DFT (LDA) run on Li2SrTa2O7 in I4/mmm (remark: doubtful: it includes the strain energy of another functional's geometry) finished: E_f = -3.14 eV per atom
AM05 run on MoSn₂ in P6₂22 finished: E_f = 0.09 eV per atom
PBE+D3(BJ) run on MoS₂Se₂W in P6̄m2 finished: E_f = -0.78 eV per atom
LAK run on Si₂TiV in Pmmm (remark: doubtful: it includes the strain energy of another functional's geometry) finished: E_f = -0.32 eV per atom
WC run on CHf₆N₅ in P3̄m1 finished: E_f = -2.01 eV per atom
SevenNet-0 (machine-learned potential) run on CPbSiSn in R3m (remark: doubtful: it includes the strain energy of another functional's geometry) finished: E_f = 0.36 eV per atom
PBE+D3 run on Cd₃Cu₂O₈Sn₃ in C2 (remark: doubtful: it includes the strain energy of another functional's geometry) finished: E_f = -1.03 eV per atom
DFT (PBE) run on BCo₄Tb in P6/mmm finished: E_f = -0.30 eV per atom
DFT (PBEsol) run on Mn6FeNi in Pm-3 (remark: doubtful: it includes the strain energy of another functional's geometry) finished: E_f = 0.02 eV per atom
RPBE run on MgO₂Zn in R3̄m finished: E_f = -1.98 eV per atom
DFT (PBEsol) run on AlN₃Sc₂ in C2/m finished: E_f = -1.77 eV per atom
DFT (r2SCAN) run on O₅TiW in Amm2 finished: E_f = -2.62 eV per atom